When tetragonal Cd4Ag4Bi3Sb (I4mm, No. 107) is calculated with r2SCAN meta-GGA, the incompressibility is 60 GPa.
We ran MACE-MPA-0 (machine-learned potential) on monoclinic NaLaZr2O6 (C2/c, No. 15) and found that its incompressibility is 61 GPa.
When BiInSe2 (R-3m) is calculated with SevenNet-0 (machine-learned potential), the incompressibility is 27 GPa.
When trigonal BaIrAlO6 (P-31m, No. 162) is calculated with SevenNet-l3i5 (machine-learned potential), the incompressibility is 74 GPa.
When trigonal Mg6Pt2Ag (P-3m1, No. 164) is calculated with DFT (PBEsol), the incompressibility is 75 GPa.
We ran MACE-MPA-0 (machine-learned potential) on rhombohedral Hf3Zr2C4N (R3m, No. 160) and found that its incompressibility is 274 GPa.
When MgHg2Zn2Te5 (C2221) is calculated with PET-OMat-S (machine-learned potential), the incompressibility is 37 GPa.
When trigonal Ti3TaMg2C2 (P3m1, No. 156) is calculated with r2SCAN meta-GGA, the incompressibility is 110 GPa.